We ran B3LYP on malayaite (SnCaSiO5) and found that its E_f is -2.67 eV/atom.
We ran HISS on orthorhombic I (space group Cmce) (on the r2SCAN+rVV10 structure) and found that its calculated band gap is 1.99 eV. Experimentally, it has a band gap of 1.3 eV.
When SmK3As2S8 (space group #15) is calculated with r2SCAN+D4, the E_f is -1.08 eV/atom.
We ran revPBE+D3 on BaEr2ZnO5 (space group Pnma) (remark: of the electrons alone, at long wavelengths) and found that its index of refraction (n) is 2.12 and its optical birefringence is 0.0236.
We ran QSGW on K3B6O10Br (space group #160) (based on the r2SCAN crystal structure) and found that its calculated band gap is 9.61 eV.
We ran MS2 on Cr3Ir (space group Pm-3n) and found that its spin moment per Cr atom is 1.40 μ_B.
We ran BEEF-vdW on hcp Er (remark: 4f moments left out) and found that its magnetization M is 0.00 μ_B/atom. Experimentally, it has a saturation moment per atom of 9.1 μB.
When SnF4 (space group #139) is calculated with r2SCAN+D3, the unit cell dimension a is 4.069 Å and the lattice parameter c is 7.768 Å. Experimentally, it has a = 4.05, c = 7.93 Å (tetragonal).